Q: What does ωB97X-D3(BJ) give for the gas-phase ligand exchange Ti(N(CH3)2)4 + AlI3 → Ti(N(CH3)2)3I + Al(N(CH3)2)I2?
A: The length of the newly formed Ti–I bond in the first product is 2.63 angstrom, the MBO of the newly formed Ti–I bond in product 1 is 0.97, the first product's Hirshfeld charge on titanium is 0.41 e, the length of the newly formed Al–N bond in the second product is 1.76 angstrom, the Al–N Mayer bond order in the second product (new bond) is 1.26 and the Hirshfeld charge of the aluminum atom in the second product is 0.43 e.